{"compound": "Ti2VMoC4", "space_group": "C2/m", "method": "PET-OMat-S (machine-learned potential)", "formation energy [eV per atom]": -0.6}
{"compound": "Ta4ZnPbC2", "space_group": "P-6m2", "method": "r2SCAN", "formation energy [eV per atom]": -0.3}
{"compound": "Hg3Cd3SSe5", "space_group": "P3m1", "method": "AM05", "remark": "doubtful: it includes the strain energy of another functional's geometry", "formation energy [eV per atom]": -0.4}
{"compound": "ScPO4", "space_group": "P6222", "method": "r2SCAN", "formation energy [eV per atom]": -3.1}
{"compound": "CaMg3La2Ni4", "space_group": "C222", "method": "PBEsol", "formation energy [eV per atom]": -0.1}
{"compound": "Sc4Ag2InAl", "space_group": "R-3m", "method": "BLYP", "remark": "doubtful: it includes the strain energy of another functional's geometry", "formation energy [eV per atom]": -0.4}
{"compound": "Sc4FePd", "space_group": "P4/mmm", "method": "BEEF-vdW", "formation energy [eV per atom]": -0.3}
{"compound": "Hg4S2SeTe", "space_group": "I-42m", "method": "r2SCAN", "remark": "doubtful", "formation energy [eV per atom]": -0.2}
{"compound": "CoRu2Cu", "space_group": "P4/mmm", "method": "PET-OMat-S (machine-learned potential)", "formation energy [eV per atom]": 0.3}
{"compound": "VCrB4", "space_group": "Pmma", "method": "AM05", "remark": "doubtful: it includes the strain energy of another functional's geometry", "formation energy [eV per atom]": -0.6}
{"compound": "V3Ag", "space_group": "Pm-3m", "method": "AM05", "formation energy [eV per atom]": 0.3}
{"compound": "Co5Pd3", "space_group": "R3m", "method": "r2SCAN", "formation energy [eV per atom]": 0.1}
{"compound": "LaSc5SiSe3S2", "space_group": "Cm", "method": "optB88-vdW", "remark": "doubtful: it includes the strain energy of another functional's geometry", "formation energy [eV per atom]": -1.8}
{"compound": "MgCu2SiTe4", "space_group": "I-42m", "method": "r2SCAN", "formation energy [eV per atom]": -0.3}
{"compound": "Hg7Se6Te", "space_group": "R3m", "method": "mBEEF", "remark": "doubtful: it includes the strain energy of another functional's geometry", "formation energy [eV per atom]": -0.2}
{"compound": "Hf2Fe6B", "space_group": "Fm-3m", "method": "r2SCAN", "formation energy [eV per atom]": 0.0}
{"compound": "BaLaNaS3", "space_group": "Cmcm", "method": "MACE-MPA-0 (machine-learned potential)", "formation energy [eV per atom]": -1.8}
{"compound": "Zr3Ga4", "space_group": "Immm", "method": "LDA", "remark": "doubtful: it includes the strain energy of another functional's geometry", "formation energy [eV per atom]": -0.6}
{"compound": "NiAg2Sn4", "space_group": "C2/m", "method": "r2SCAN", "formation energy [eV per atom]": 0.0}
{"compound": "LiUFe4P4", "space_group": "Cmmm", "method": "HSE06", "remark": "doubtful: it includes the strain energy of another functional's geometry", "formation energy [eV per atom]": -0.3}
{"compound": "MgSc5Ni3Ag3", "space_group": "Imm2", "method": "r2SCAN", "formation energy [eV per atom]": -0.3}
{"compound": "Ti2RuFeO6", "space_group": "Cm", "method": "LAK", "remark": "doubtful: it includes the strain energy of another functional's geometry", "formation energy [eV per atom]": -2.3}
{"compound": "HgAsN", "space_group": "P3m1", "method": "HSE06", "remark": "doubtful: it relaxed to a cell whose proportions differ from the given one's by over 8%", "formation energy [eV per atom]": 0.5}
{"compound": "Y2CoNi4Ge3", "space_group": "P-4m2", "method": "mBEEF", "remark": "doubtful: it includes the strain energy of another functional's geometry", "formation energy [eV per atom]": -0.7}
{"compound": "Pb3Zn3SeTe5", "space_group": "Cm", "method": "PBEsol", "formation energy [eV per atom]": -0.3}
{"compound": "Ta2TiMo9", "space_group": "Immm", "method": "TM", "remark": "doubtful: it includes the strain energy of another functional's geometry", "formation energy [eV per atom]": -0.1}
{"compound": "Ag2I4BrCl", "space_group": "Pm", "method": "PET-OMAD-S+D3(BJ) (machine-learned potential)", "formation energy [eV per atom]": -0.4}
{"compound": "ScTiCu2Si2", "space_group": "P21/m", "method": "PBEsol", "formation energy [eV per atom]": -0.6}
{"compound": "full-Heusler MnCo2Sb", "method": "SevenNet-0 (machine-learned potential)", "formation energy [eV per atom]": -0.1}
{"compound": "Pb6Se5S", "space_group": "P-62m", "method": "r2SCAN", "formation energy [eV per atom]": -0.6}
{"compound": "TiTaNb", "space_group": "P3m1", "method": "RPA@r2SCAN", "remark": "doubtful: it includes the strain energy of another functional's geometry", "formation energy [eV per atom]": 0.1}
{"compound": "V3Re3Sb2", "space_group": "R32", "method": "HSE06", "remark": "doubtful: it includes the strain energy of another functional's geometry", "formation energy [eV per atom]": 0.0}